DFT results

With HSE06, we obtain for nitrogen replacing oxygen in θ-Al₂O₃ [C2/m] (charge +2, spin 1/2, on the O site with 3 Al at a mean 1.83 Å, about C1 symmetry, nucleus: Al with 4 O at 1.72 to 1.85 Å, 2.7 Å from the atom with the most spin) (remark: the isotropic part lacks core polarization) an aluminum-27 A-tensor principal value closest to zero of -2.17 MHz, an intermediate-magnitude principal component of A(²⁷Al) of -4.99 MHz and a principal ²⁷Al hyperfine coupling of largest magnitude of -5.25 MHz.